First-principles data

Calculations on Zr/V(110), single adatom at a close-packed step with r²SCAN+rVV10 (remark: this method missed its lab check on metal adatoms) yield an adsorption energy at the step's foot, from the free atom (negative if bound) of -6.218 eV.